Calculated properties

Q: What does DFT (r2SCAN) give for Mo2C (space group P-31m)?
A: The absorption of a small sphere in water (400 to 700 nm) is 11 μm²/μm³ and the absorption of a small sphere in water (700 to 1350 nm) is 4.7 μm²/μm³.